Simulation summary

TbBa2O3Cl (P4/nmm) by DFT-r2SCAN => m_h* (ab plane) 1.0 m₀
C10H16Cl2Si2 (P21/c) by r2SCAN+rVV10 => effective hole mass parallel to b 4.2 m₀, valence-band hole effective mass at an angle of 8° to the reciprocal axis c* 5.1 m₀, m* of holes at 8° from the a-axis 12 m₀
NiAg2I4 (Fmm2) by r2SCAN+U+rVV10 => effective hole mass parallel to b 0.31 m₀, c-axis hole effective mass 0.97 m₀, hole effective mass along a 2.0 m₀
NpBa2RbS5 (Immm) by r2SCAN+rVV10 => hole effective mass along a 1.0 m₀, effective hole mass parallel to b 16 m₀
ScPSe2S2 (P-1) by r2SCAN+rVV10 => effective hole mass along a direction 5 degrees from the crystallographic b axis 1.2 m₀, m* of holes at 9° from the a-axis 1.8 m₀, valence-band hole effective mass at an angle of 9° to the reciprocal axis c* 1.9 m₀
kalsilite (AlKSiO4) (P63) by DFT-r2SCAN => m_h* (ab plane) 6.6 m₀, c-axis hole effective mass 1.4 m₀
Rb2Fe2Cl7 (C2/m) by r2SCAN+U+rVV10 => hole effective mass along a 18 m₀
Y2(SO4)3 (yttrium sulfate) (C2/c) by DFT-r2SCAN => c-axis hole effective mass 4.9 m₀, effective hole mass parallel to b 43 m₀
W2Mn2Ca3O12 (P1) by r2SCAN+U => m* of holes at 21° from the a-axis 2.9 m₀, valence-band hole effective mass at an angle of 12° to c 6.3 m₀, effective mass of holes at 21° to the ac-plane normal 18 m₀
Sr2AmP2O8 (R-3m) by DFT-r2SCAN => m_h* (ab plane) 24 m₀
C16H18N2O9 (P1) by r2SCAN+rVV10 => hole effective mass along a 1.5 m₀
ordered Mg0.5Cd0.5O (Pmmn) by DFT-r2SCAN => effective hole mass parallel to b 0.66 m₀, c-axis hole effective mass 1.5 m₀, hole effective mass along a 6.1 m₀